First-principles data

Formula	Symmetry	System	Theory	Remark	Energy of formation [eV]
alpha-K3NiO2	-	neutral Ni self-interstitial, 24-atom supercell, referenced to the pure elements	GGA-PBEsol	-	1.26
MgScNi4	F-43m, cubic	neutral Mg vacancy, 24-atom supercell, referenced to the pure elements	SevenNet-0 (machine-learned potential)	-	1.54
Sr2CaCu2	P4/mbm, tetragonal	neutral antisite Sr on the Ca sublattice, 30-atom supercell, referenced to the pure elements	rev-vdW-DF2	doubtful: it includes the strain energy of another functional's geometry	0.13
NaLiNb2Se4	P-3m1	neutral Nb vacancy, 32-atom cell, from the pure elements	r²SCAN	-	3.94
Co2PdNi6	C2/m	neutral Co-on-Pd antisite, 36-atom cell, from the pure elements	r²SCAN	-	-0.23
PbSnS2	P-1, triclinic	neutral Pb vacancy, 32-atom supercell, referenced to the pure elements	LDA	doubtful: it includes the strain energy of another functional's geometry	1.55
Rb5AuO2Po	P4/mmm	neutral Rb-on-Au antisite, 36-atom cell, from the pure elements	HSE	-	1.79
Y3Zn11	C2/m	neutral Y interstitial, 28-atom cell, Y-rich	MACE-MPA-0 (machine-learned potential)	doubtful	1.99
CaSO4 (anhydrous calcium sulfate)	I41/a, tetragonal	neutral Ca vacancy, 24-atom supercell, referenced to the pure elements	HSE	doubtful: it includes the strain energy of another functional's geometry	12.09
Sn5Ge7	P3m1, trigonal	neutral Ge vacancy (site 7 of 7), Sn-rich environment, 36 atoms per supercell	LAK	doubtful: it includes the strain energy of another functional's geometry	1.82
ordered Sn0.8Ge0.2S0.8Se0.2	Cm, monoclinic	neutral Sn vacancy (site 1 of 4), 30-atom supercell, referenced to the pure elements	HSE	doubtful: it includes the strain energy of another functional's geometry	0.00
Hf2TaNb3C6	P-3m1	neutral Nb vacancy (site 2 of 2), 48-atom cell, from the pure elements	r²SCAN+SOC	doubtful	4.94
Ni3GeSe4	I-42m	neutral Se-on-Ge antisite, 32-atom cell, from the pure elements	MACE-MPA-0 (machine-learned potential)	-	1.35
Y3Pd4Ga4	C2/m, monoclinic	neutral antisite Ga on the Pd sublattice (9-fold site), 33-atom supercell, referenced to the pure elements	PET-OMat-S (machine-learned potential)	-	0.51
Sc3Pd2Al3Si	P31m	neutral Sc vacancy, 54-atom cell, from the pure elements	r²SCAN+D3(BJ)-ATM	-	3.00
ordered YSc2.5In0.5N4	R3m, rhombohedral	neutral Y vacancy (site 2 of 2), 48-atom supercell, referenced to the pure elements	SOGGA	doubtful: it includes the strain energy of another functional's geometry	8.77